RPBE//rev-vdW-DF2 gives the surface reaction CCCHO(ads) + O(ads) → CCCO(ads) + OH(ads) on Ru(101̄5) a transition-state energy relative to the separately adsorbed reactants of 1.88 eV. rev-vdW-DF2 predicts that the surface reaction C₂H₅(ads) + O(ads) → CH₃CH(ads) + OH(ads) on Mo(321) (remark: this method missed its lab check) has a transition-state energy relative to the separately adsorbed reactants of 1.27 eV. optB88-vdW//rev-vdW-DF2 predicts that the reaction H2O* + O* → 2 OH* on Ir(211) (remark: the same calculation in rev-vdW-DF2 missed its lab check) has a transition-state energy relative to the separately adsorbed reactants of 0.33 eV.